DFT results

binary-encounter-Bethe (BEB) theory on Hartree-Fock orbitals with an ωB97M-V threshold gives gaseous SnH2Me (name: dihydrido(methyl)tin) (remark: not checked against measurements) a total electron ionization cross section at 8 eV of 0.0222 Å², a total electron ionization cross section at 10 eV of 0.424 Å², a total electron ionization cross section at 12 eV of 0.900 Å², a total electron ionization cross section at 15 eV of 2.06 Å², a total electron ionization cross section at 20 eV of 4.11 Å² and a total electron ionization cross section at 30 eV of 6.63 Å².
r2SCAN+rVV10 gives the reaction SiH2(g) + H* → SiH3* (insertion in a surface bond) at a surface Si atom on H-covered Si(001)-2×1, strained by +1.5% in its plane (2.44 nm² surface cell) a d(Si-Si) of the new bond, product of 2.34 Å and a d(Si-H) of the new bond, product of 1.49 Å.
DFT-r2SCAN gives HfO2 in the tetragonal P42/nmc structure with Ca replacing 3.12% of the cations, charge-balanced by vacancies on 1.56% of the O sites (coherent with the (111) plane of the polar phase at -1% biaxial strain, in its own most stable orientation, one SQS supercell (Hf31CaO63)) (remark: the same calculation in r2SCAN+rVV10 missed its lab check; the tetragonal cell is distorted, and is tetragonal only on average) an energy relative to the polar orthorhombic Pca2_1 film of 46.8 meV per formula unit.
r2SCAN+rVV10 predicts that a gain peak (mostly the O-H stretch of hydrogen-bonded OH bonded to two Hf; the higher in wavenumber of 2 such) in the infrared difference spectrum (after less before, reacting groups only, field normal to the surface, 20 cm-1 line width) of the step O-H* + WF6 → O-WF5* + HF on hydroxylated monoclinic HfO2(-111) with terminal and bridging OH densities of 2.3 and 2.3 nm⁻² respectively (cell area 1.3 nm²) (remark: such values missed their lab check in r2SCAN+rVV10; the product may have lower forms) has a wave number (harmonic) of 3569 cm^-1.
PBEsol + non-self-consistent spin-orbit coupling on rescaled r2SCAN geometries gives a free-standing 1.64 nm diameter [111] nanowire of Mo (space group Im-3m) (37 atoms per repeat) a DOS at E_F of 0.805 states/(eV atom).
RPBE-D3(0) on r2SCAN+rVV10 geometries gives an individual Cl atom on a defect-free, free-standing trigonal prismatic (1H) WS2 monolayer (as landed) a total magnetization of 1 μB.
LC-ωPBE-D3(BJ)/SMD//B3LYP-D4 with no outer waters predicts that the aqueous conversion of [Ga(C5H7O2)(OH)(H2O)3]⁺ (octahedral, singlet, ligand bound by 2 carbonyl O) to [Ga(C5H7O2)(OH)(H2O)2]⁺ (trigonal bipyramidal, singlet, ligand bound by 2 carbonyl O) (balanced by liquid water; ligand, in any protonation state: acetylacetonate) (remark: not checked against measurements) has a standard Gibbs energy change at 25 °C of 6.9 kJ/mol.
r2SCAN with semicore states predicts that an O atom (bonded to 2 In and 1 Ga at 1.85 to 2.17 Å) in amorphous In-Ga oxide (In:Ga = 3:1) (defect-free, quenched sample 2) (remark: such values missed their lab check; a learned potential made the glass) has a ¹⁷O C_Q of 5.63 MHz.
r2SCAN+rVV10 gives a surface Ti atom (bonded to 5 N, and to F of the adsorbate; 0.1 Å above the adsorbate-free surface's top heavy atom) beside reacted HF (split into F (on Ti) and H (on Ti)) on bare TiN(100) (coverage 0.86 per nm²) (remark: other products may be lower) a length of the shortest titanium–nitrogen bond of 2.13 Å, a longest Ti–N bond of 2.28 Å and a Ti–F bond length to the adsorbate of 1.81 Å.
DFT-PBEsol predicts that (La, Al) co-doped Ruddlesden-Popper Sr4Ti3O10 (1 La on Sr sites and 1 Al on Ti sites per 2 formula units) (most stable arrangement identified, C2 cell fully relaxed at 0 GPa) (remark: not checked against measurements; its symmetry isn't settled) has a lowest Γ-point optical phonon frequency (34-atom cell, no LO-TO splitting) of 22 cm^-1 and a Gamma-point frequency of the top optical branch (34-atom cell, nonanalytic term omitted) of 828 cm^-1.
DFT-r2SCAN predicts that Ge_Ga at a c-type screw threading dislocation in gallium nitride (space group P6_3mc) (b = [0001], line direction [0001], lowest-energy core found, one defect every 10.4 Å along the line) has a shortest interatomic distance from Ge in the bulk crystal (charge state +1) of 1.88 Å and a Löwdin partial charge of Ge in the bulk for the +1 charge state of 1.26 e.
RPBE//rev-vdW-DF2 predicts that CH3NHCH* on Al/Co-terminated CoAl(110) (remark: the same calculation in rev-vdW-DF2 missed its lab check; some starts fell apart, so it may be short-lived) has a formation energy E_f with respect to gaseous CH4, NH3 and H2 of 2.69 eV.